First-principles data

compound & space group & method & remark & result \\
\hline
CdSn$_{3}$O$_{4}$ & Pmm2 & DFT-HSE06 & doubtful: it includes the strain energy of another functional's geometry & ΔH$_{f}$ -1.10 eV per atom \\
CaInVF6 & P312 & BLYP & - & max. atomic spin moment m$_{s}$ 1.830 μ_B \\